Q: What does SCAN+rVV10 give for Sn2S3Se (P-1)?
A: The calculated band-gap energy is 1.26 eV.

Task: estimate the SevenNet-0 (machine-learned potential) result for TaNb6C2N5 (P-6m2).
Answer: bulk modulus K 284 GPa

Q: What does GGA-PBEsol give for a neutral Ti vacancy (next to 6 Au, 6 Ti and 2 Zr) in ordered Zr0.25Ti0.75Au (P4mm) (32-atom cell, μi = μi(pure element))?
A: The defect formation energy is 2.81 eV.

Q: What does PBEsol+D3(BJ) give for the (1 0 0) facet of AgIBr2 (C2/m) (7.4-Å-thick slab) (remark: doubtful: it includes the strain energy of another functional's geometry)?
A: The surface energy per unit area is 0.25 J/m^2.

Task: estimate the r²SCAN result for a thin (11-20)-oriented layer of HgBiAs (roughly 8 Å in thickness, outermost Hg sites occupied by Zn).
Answer: CBM depth below vacuum 3.78 eV

Q: What does rVV10 give for a two-dimensional structure of Pb3CdSSe3 (Imm2) (2-layer stack)?
A: The calculated band-gap energy is 0.79 eV.

Task: estimate the OFR2 result for the (110) surface of Ir8Cu (I4/mmm) (11.4 Å film).
Answer: calculated band-gap energy 0.00 eV

Task: estimate the GGA-PBEsol result for Ta2WMo5N8 (P3m1).
Answer: heat of formation -0.69 eV/atom